Computed values

Compound & Space group & Functional & Result \\
\hline
Sn$_2$GeSiO$_8$ & #5 & PBE & calculated E$_g$^dir 2.732 eV \\
YCuOS & #25 & r2SCAN & V/N 17.1 Å^3/atom \\